{"formula": "the aqueous cleavage of the Si-F bond of SiF3-F by NH3", "case": "3 further explicit waters, etchant at 1 mol/L, associative path", "xc": "LC-ωPBE-D3(BJ)/SMD//B3LYP-D4", "remark": "this method missed its lab check", "reactant-complex free energy at 25 °C, referenced to the free reactants [kJ mol⁻¹]": 32.0, "relative free energy ΔG of the adduct IM1 at 25 °C (separated reactants taken as zero) [kJ mol⁻¹]": -69.4, "Gibbs energy ΔG at 25 °C of transition state 2 (2 hydrogen transfers) referenced to infinitely separated reactants [kJ mol⁻¹]": -20.3, "free energy of intermediate 2 (an adduct) with respect to the isolated reactants at 25 °C [kJ mol⁻¹]": -16.9, "Gibbs energy of the third activated complex (Si-N bond forming) minus the summed Gibbs energies of the individual reactants at 25 °C [kJ mol⁻¹]": 6.9, "Int3 adduct free energy vs. free reactants (25 °C) [kJ mol⁻¹]": -56.1}
{"formula": "clean Mo(110)", "case": "one impact of a neutral 25 eV F atom, incident along the normal, on a line that passes 0.87 Å from Mo at the top and 0.84 Å from Mo 2.1 Å below the top, slab at 0 K, depths below the host's highest atom, negative above it", "xc": "r²SCAN molecular dynamics", "remark": "one trajectory, not a mean", "kinetic energy of the impinging particle at a simulation time of 21.7 fs [eV]": 15.24, "kinetic energy of the impinging particle at a simulation time of 27.5 fs [eV]": 9.46, "kinetic energy of the impinging particle at a simulation time of 33.2 fs [eV]": 14.49, "kinetic energy of the impinging particle at a simulation time of 38.4 fs [eV]": 14.82, "kinetic energy of the impinging particle at a simulation time of 48.9 fs [eV]": 13.42, "kinetic energy of the impinging particle at a simulation time of 54.3 fs [eV]": 12.68}
{"formula": "KAu4In6", "sg": "P-6m2", "case": "r2SCAN structure", "xc": "DFT (PBEsol)", "ρ₀λ product along a (constant mean free path approximation) [×10⁻¹⁶ Ω m²]": 21.3, "ρ₀λ product along c (constant mean free path approximation) [×10⁻¹⁶ Ω m²]": 13.2, "resistivity-mean free path product ρλ in the constant-λ approximation (from the orientationally averaged conductivity) [×10⁻¹⁶ Ω m²]": 17.7}
{"formula": "rupture of the Zr–O linkage of Zr(OH)₃–OSi(OH)₃ (a molecular model of zirconium silicate) on reaction with HF in water", "case": "3 further explicit waters, etchant at 1 mol/L, a path on which the metal first binds the new group", "xc": "ωB97M-V/C-PCM//B3LYP-D4", "remark": "this method missed its lab check; includes the metal's uptake of water; the metal may hold too few waters; forms with a further bridge, which can be much lower, were left out", "product-complex free energy at 25 °C, referenced to the free reactants [kJ mol⁻¹]": -80.8}
{"formula": "gaseous Cu(OAc)", "case": "name: (acetato)copper", "xc": "ωB97M-V without VV10//ωB97X-D3(BJ)", "remark": "not checked against measurements", "mean electronic polarisability at zero frequency [Å^3]": 7.58}
{"formula": "Fe_W–H_ad defect pair in a free-standing trigonal-prismatic (2H) WS₂ monolayer", "xc": "HSE06 hybrid DFT", "remark": "such sites, shapes and spins missed their lab check", "nearest-neighbour Fe–S distance in charge state 0 [Å]": 2.34, "Bader charge on Fe (q = 0) [e]": 1.08, "nearest-neighbour H–S distance in charge state 0 [Å]": 1.35, "Δz of H above the outermost atomic plane (q = 0) [Å]": 1.13, "Bader charge on H (q = 0) [e]": 0.04, "net spin magnetic moment (q = -1) [Bohr magnetons]": 4}
{"formula": "amorphous In-Ga-Zn oxide (In:Ga:Zn = 4:2:3)", "case": "In atom (bonded to 5 O; 3.97 Å from the defect) at interstitial H (charge -1; as a hydroxyl; nearest metals Zn at 2.6 Å, In at 2.6 Å, In at 2.7 Å, Ga at 2.8 Å and Ga at 3.1 Å)", "xc": "HSE06 on r²SCAN geometries", "remark": "such values missed their lab check, which had only other elements; a learned potential made the glass; it may ionize in a larger cell; metals trap two of the electrons, and in HSE06 such forms are almost never as stable as charge +1", "C_Q(¹¹⁵In) [MHz]": 327}
{"formula": "hydroxylated monoclinic HfO₂(1̄11) surface (2.3 terminal OH/nm², 2.3 bridging OH/nm²)", "case": "surface Hf atom (bonded to 6 O, and to O of the adsorbate; 1.8 Å below the adsorbate-free surface's top heavy atom; one of 2 alike) beside the adsorbed product of the step OH* + CF3COOH → O2CCF3* + H2O, coverage 0.76 per nm²", "xc": "r²SCAN on r²SCAN+rVV10 geometries", "remark": "the product may have lower forms", "Hf Bader charge (ground state) [e]": 2.67, "Bader charge on core-ionised Hf, counting the hole's positive charge [e]": 2.81}
{"formula": "α-cristobalite SiO₂(101) with 4.9 ≡Si-OH per nm² (one OH per surface Si bearing it)", "case": "etch step (*O)3Si(OH) + COF2(g) → (*O)3SiF + COF(OH)(g) (COF2 replacing OH), 1.63 nm² cell", "xc": "ωB97M-V//r²SCAN+rVV10", "remark": "not checked against measurements", "adsorption energy of the reactant in the initial state, negative when bound [eV]": -0.42, "ΔE (separated reactants → separated products) [eV]": -0.69, "reaction energy from the separated reactants to the adsorbed products, before desorption [eV]": -1.39, "E_des(product) [eV]": 0.70}
{"formula": "Ga₂O₃ in the amorphous phase", "case": "Ga atom (bonded to 6 O; 3.98 Å from the defect) at an O vacancy (charge +2; the missing O was bonded to 3 Ga; nearest metals Ga at 2.4 Å, Ga at 2.5 Å, Ga at 2.6 Å, Ga at 3.5 Å and Ga at 3.5 Å)", "xc": "r2SCAN meta-GGA", "remark": "not checked against measurements; a learned potential made the glass; includes a lasting rearrangement of the glass; without the cell's charged background, about 0.2 eV higher per unit of positive charge; with the core hole its sign may differ", "initial-state ΔBE(Ga 1s) vs. the Ga mean in the defect-free film [eV]": -0.39, "initial-state gallium 1s core-electron binding energy minus that of the same atom without the defect [eV]": 0.11}
{"formula": "N(CH₃)₂(a) → CH₃NCH₂(a) + H(a) on the Rh(111) facet", "xc": "rev-vdW-DF2", "remark": "not checked against measurements", "reaction energy with each species adsorbed separately [eV]": -0.31}
{"formula": "ferroelectric t-PbZr₀.₅Ti₀.₅O₃(001) (P4mm) between (001)-oriented platinum plates with no voltage across them", "case": "17 cation planes thick, ending in PbO, ordered alloy, fcc Pt strained to fit the film, abrupt single-domain model", "xc": "LDA on r²SCAN+rVV10 geometries", "remark": "the same calculation in r2SCAN+rVV10 missed its lab check; includes any change in the interface's bonding", "electron barrier change ΔΦ_n upon polarization switching (away from the electrode minus toward it) [eV]": 0.46}
{"formula": "silicon (amorphous, hydrogenated, 10 at.% H, cell formula H₁₂Si₁₀₈)", "case": "reaction Si-Si + NH3 → Si-NH2 + H-Si of one molecule with one Si-Si bond, at one 2.49 Å bond picked for a low transition state, with the attacked Si bonded to 4 Si, and the leaving Si to 4 Si at angles of 82°, 111° and 132° to the bond", "xc": "r²SCAN+rVV10", "remark": "a learned potential made the glass; some cells of the glass have a lower form; the highest of 2 saddles", "ΔE_ZPE at the TS (vs. free gas + empty glass) [eV]": -0.10}
{"formula": "gas-phase dissociative electron attachment e⁻ + GaMe(nPr) → Ga(nPr) + CH3⁻", "xc": "ωB97M-V//ωB97X-D3(BJ)", "remark": "not checked against measurements", "thermodynamic threshold (T = 0 K) [eV]": 1.38}
{"formula": "N_S in free-standing monolayer 1T-ZrS₂", "xc": "HSE06 hybrid DFT", "remark": "a shallow level, mostly set by the cell's size; depends on the cell's size; one charge is never the lowest in HSE06 (negative U); such values missed their lab check", "acceptor ionization energy (1−/0) [eV]": 0.21, "charge-state transition level (1−/0) under the CBM [eV]": 1.84, "(0/-1) charge transition level relative to the vacuum level [eV]": -6.89}
{"formula": "gas-phase reaction ZrCp(NMe2)3 + NH3 → Zr(NH2)(NMe2)3 + CpH", "xc": "PBE0-D3(BJ)", "remark": "not checked against measurements", "heat of reaction at 298 K (ΔH, negative if exothermic) [kJ mol⁻¹]": 93.4, "reaction entropy change at 298 K, 1 bar [J/(mol K)]": 56}
{"formula": "Σ13[001](320) symmetrical tilt grain boundary in body-centered cubic niobium", "xc": "RPBE", "remark": "the same calculation in r2SCAN missed its lab check", "E_GB [J/m^2]": 0.904}
{"formula": "ZnInGaO4", "sg": "R3m", "case": "Mg on In's site, ordered model, charge -1", "xc": "HSE06 hybrid DFT", "magnesium–oxygen distance for the 3 closest oxygen neighbors [Å]": 2.16, "stretching force constant between magnesium and each of its 3 nearest oxygen atoms [eV/Å²]": 0.6, "magnesium–oxygen separation for the 4th to 6th closest neighbouring oxygen atoms [Å]": 2.17, "k_stretch(Mg–O) for the 4th–6th nearest O [eV/Å²]": 0.5}
{"formula": "Si0.5Ge0.5(100)-(2×1), with one Cl on each dimer atom", "case": "recoil ejection of Cl from the surface, kick along the outward normal to the Cl atom, which has 1 Cl-Ge bond to the surface and is outermost, 1.22 nm² cell at 0 K, one trajectory after a recoil of 4.012 eV", "xc": "r²SCAN molecular dynamics", "out-of-plane kinetic energy of the chlorine atom at 13.2 fs [eV]": 3.00, "out-of-plane kinetic energy of the chlorine atom at 25.19 fs [eV]": 2.03, "out-of-plane kinetic energy of the chlorine atom at 43.29 fs [eV]": 1.14, "out-of-plane kinetic energy of the chlorine atom at 66.33 fs [eV]": 0.68, "out-of-plane kinetic energy of the chlorine atom at 94.15 fs [eV]": 0.45}
{"formula": "amorphous In-Ga-O with In:Ga = 1:1", "case": "O atom (bonded to 1 In and 2 Ga; 3.21 Å from the defect) at an O vacancy holding one H (charge +1; as H on metal; the missing O was bonded to 3 In; nearest metals In at 2.0 Å, In at 2.1 Å, In at 2.5 Å, Ga at 3.2 Å and In at 3.5 Å)", "xc": "HSE06 on r²SCAN geometries", "remark": "such values missed their lab check; a learned potential made the glass", "NQCC C_Q for ¹⁷O [MHz]": 6.76}
{"formula": "Si(100)(2×1) with 0.5 ML OH and 0.5 ML H paired on each dimer, with OH confined to one side of the row", "case": "surface Si atom (bonded to O and 2 Si, and to F of the adsorbate; 1.5 Å below the adsorbate-free surface's top heavy atom) beside reacted SF6 (split into F4S (with no bond to the surface) and 2 × F (on Si)), coverage 0.85 per nm²", "xc": "r²SCAN on r²SCAN+rVV10 geometries", "remark": "other products may be lower", "Si Bader charge (ground state) [e]": 1.57, "Bader charge on core-ionised Si, counting the hole's positive charge [e]": 0.86}
{"formula": "HF₂⁻-mediated Si–N bond scission in aqueous solution at a SiF-NH vertex of the Si₄(NH)₆ cage (silicon nitride cluster model, H on the other vertices)", "case": "3 further explicit waters, etchant at 1 mol/L, associative path", "xc": "LC-ωPBE-D3(BJ)/SMD//B3LYP-D4", "remark": "this method missed its lab check", "reactant-complex free energy at 25 °C, referenced to the free reactants [kJ mol⁻¹]": 24.1, "Gibbs free energy of the first transition state (Si-F bond formation and H transfer) relative to the separated reactants at 25 °C [kJ mol⁻¹]": 35.5, "relative free energy ΔG of the adduct IM1 at 25 °C (separated reactants taken as zero) [kJ mol⁻¹]": -25.8, "free energy of intermediate 2 (an adduct) with respect to the isolated reactants at 25 °C [kJ mol⁻¹]": -27.8, "ΔG‡(TS2) with respect to the separated reactants for Si–N bond scission at 25 °C [kJ mol⁻¹]": -19.8, "product-complex free energy at 25 °C, referenced to the free reactants [kJ mol⁻¹]": -97.9}
{"formula": "amorphous In-Zn-O with In:Zn = 1:3", "case": "O atom (neighbours Zn at 1.97 Å (which has 4 O), Zn at 2.05 Å (4 O), In at 2.15 Å (4 O), In at 2.21 Å (6 O); 3.51 Å from the defect) at an O vacancy (charge +1; the missing O was bonded to 1 In and 3 Zn; nearest metals In at 1.9 Å, Zn at 2.0 Å, Zn at 2.1 Å, Zn at 2.3 Å and Zn at 3.4 Å)", "xc": "r2SCAN meta-GGA", "remark": "not checked against measurements; a learned potential made the glass; it may ionize in a larger cell; this form is never the stable one in HSE06", "¹⁷O isotropic hfcc [MHz]": -29.5, "smallest-magnitude principal value of the ¹⁷O hyperfine tensor [MHz]": -23.1, "oxygen-17 principal hyperfine parameter A of intermediate magnitude [MHz]": -23.3, "¹⁷O hyperfine principal value (largest in magnitude) [MHz]": -42.1}
{"formula": "bare Cu(111)", "case": "reaction C5H9O2* + H2 → tBuCOOH + H* at a full inhibitor layer of pivalic acid (bound by tBuCOOH → C5H9O2* + ½ H2; 3.4 per nm²), 1.48 nm² cell", "xc": "rev-vdW-DF2//r²SCAN+rVV10", "remark": "r2SCAN+rVV10 missed its lab check on layers' densities and losses", "transition-state energy relative to the adsorbed state [eV]": 0.69, "transition-state energy referenced to the reactants at infinite separation [eV]": 0.56, "energy change of reaction from isolated reactants to adsorbed products [eV]": 0.02, "reaction energy between isolated reactants and isolated products [eV]": 0.40, "energy of desorption of the volatile product [eV]": 0.38}